At the r²SCAN level, 3R-AgScO2 shows an a-axis lattice thermal conductivity at 300 K (r2SCAN, phonon BTE) of 21.19 W/m·K, a b-axis κl at T = 300 K obtained by solving the BTE with the r²SCAN functional of 21.19 W/m·K, a phonon thermal conductivity along the c axis at 300 K from r2SCAN Boltzmann transport calculations of 28.92 W/m·K, a phonon MFP at 50% of cumulative κL at 300 K from the Boltzmann transport equation with r2SCAN of 45.7 nm, an isotropic average of the lattice thermal conductivity tensor at 300 K without isotopic disorder (phonon Boltzmann equation, r2SCAN meta-GGA) of 23.91 W/m·K and a Γ_4ph/Γ_total of heat-carrying phonons at 300 K (r2SCAN, BTE) of 16.0 %.

At the r²SCAN level, Ruddlesden-Popper Ca3Ti2O7 shows an a-axis lattice thermal conductivity at 300 K (r2SCAN, phonon BTE) of 3.19 W/m·K, a b-axis κl at T = 300 K obtained by solving the BTE with the r²SCAN functional of 3.51 W/m·K, a phonon thermal conductivity along the c axis at 300 K from r2SCAN Boltzmann transport calculations of 3.56 W/m·K, a phonon MFP at 50% of cumulative κL at 300 K from the Boltzmann transport equation with r2SCAN of 16.3 nm, an isotropic average of the lattice thermal conductivity tensor at 300 K without isotopic disorder (phonon Boltzmann equation, r2SCAN meta-GGA) of 3.43 W/m·K and a Γ_4ph/Γ_total of heat-carrying phonons at 300 K (r2SCAN, BTE) of 9.1 %.

According to r2SCAN+rVV10, MgCd4Te5 [I-4m2] has an a-axis lattice thermal conductivity at 300 K (r2SCAN, phonon BTE) of 3.77 W/m·K, a b-axis κl at T = 300 K obtained by solving the BTE with the r²SCAN functional of 3.77 W/m·K, a phonon thermal conductivity along the c axis at 300 K from r2SCAN Boltzmann transport calculations of 3.02 W/m·K, a phonon MFP at 50% of cumulative κL at 300 K from the Boltzmann transport equation with r2SCAN of 125.8 nm, an isotropic average of the lattice thermal conductivity tensor at 300 K without isotopic disorder (phonon Boltzmann equation, r2SCAN meta-GGA) of 3.57 W/m·K and a Γ_4ph/Γ_total of heat-carrying phonons at 300 K (r2SCAN, BTE) of 31.4 %.

At the r2SCAN+rVV10 level, Bi2AlSe4Br [C2/m] shows an a-axis lattice thermal conductivity at 300 K (r2SCAN, phonon BTE) of 1.18 W/m·K, a b-axis κl at T = 300 K obtained by solving the BTE with the r²SCAN functional of 2.23 W/m·K, a phonon thermal conductivity along the c axis at 300 K from r2SCAN Boltzmann transport calculations of 0.46 W/m·K, a phonon MFP at 50% of cumulative κL at 300 K from the Boltzmann transport equation with r2SCAN of 11.9 nm, an isotropic average of the lattice thermal conductivity tensor at 300 K without isotopic disorder (phonon Boltzmann equation, r2SCAN meta-GGA) of 1.35 W/m·K and a Γ_4ph/Γ_total of heat-carrying phonons at 300 K (r2SCAN, BTE) of 10.0 %.

According to r²SCAN, MgNb2O6 [Pbcn] has an a-axis lattice thermal conductivity at 300 K (r2SCAN, phonon BTE) of 5.24 W/m·K, a b-axis κl at T = 300 K obtained by solving the BTE with the r²SCAN functional of 4.95 W/m·K, a phonon thermal conductivity along the c axis at 300 K from r2SCAN Boltzmann transport calculations of 8.18 W/m·K, a phonon MFP at 50% of cumulative κL at 300 K from the Boltzmann transport equation with r2SCAN of 36.5 nm, an isotropic average of the lattice thermal conductivity tensor at 300 K without isotopic disorder (phonon Boltzmann equation, r2SCAN meta-GGA) of 6.17 W/m·K and a Γ_4ph/Γ_total of heat-carrying phonons at 300 K (r2SCAN, BTE) of 3.0 %.

At the r2SCAN+rVV10 level, ordered In0.75Ga0.25Sb [I-42m, no. 121] shows an a-axis lattice thermal conductivity at 300 K (r2SCAN, phonon BTE) of 11.92 W/m·K, a b-axis κl at T = 300 K obtained by solving the BTE with the r²SCAN functional of 11.92 W/m·K, a phonon thermal conductivity along the c axis at 300 K from r2SCAN Boltzmann transport calculations of 10.84 W/m·K, a phonon MFP at 50% of cumulative κL at 300 K from the Boltzmann transport equation with r2SCAN of 255.9 nm, an isotropic average of the lattice thermal conductivity tensor at 300 K without isotopic disorder (phonon Boltzmann equation, r2SCAN meta-GGA) of 11.61 W/m·K and a Γ_4ph/Γ_total of heat-carrying phonons at 300 K (r2SCAN, BTE) of 19.7 %.

At the r²SCAN level, NaZn2GaSe4 [I-42m, no. 121] shows an a-axis lattice thermal conductivity at 300 K (r2SCAN, phonon BTE) of 3.47 W/m·K, a b-axis κl at T = 300 K obtained by solving the BTE with the r²SCAN functional of 3.47 W/m·K, a phonon thermal conductivity along the c axis at 300 K from r2SCAN Boltzmann transport calculations of 3.13 W/m·K, a phonon MFP at 50% of cumulative κL at 300 K from the Boltzmann transport equation with r2SCAN of 29.6 nm, an isotropic average of the lattice thermal conductivity tensor at 300 K without isotopic disorder (phonon Boltzmann equation, r2SCAN meta-GGA) of 3.41 W/m·K and a Γ_4ph/Γ_total of heat-carrying phonons at 300 K (r2SCAN, BTE) of 14.8 %.

According to r2SCAN+rVV10, Ga2Te5 [I4/m, no. 87] has an a-axis lattice thermal conductivity at 300 K (r2SCAN, phonon BTE) of 2.54 W/m·K, a b-axis κl at T = 300 K obtained by solving the BTE with the r²SCAN functional of 2.54 W/m·K, a phonon thermal conductivity along the c axis at 300 K from r2SCAN Boltzmann transport calculations of 4.28 W/m·K, a phonon MFP at 50% of cumulative κL at 300 K from the Boltzmann transport equation with r2SCAN of 55.5 nm, an isotropic average of the lattice thermal conductivity tensor at 300 K without isotopic disorder (phonon Boltzmann equation, r2SCAN meta-GGA) of 3.18 W/m·K and a Γ_4ph/Γ_total of heat-carrying phonons at 300 K (r2SCAN, BTE) of 7.0 %.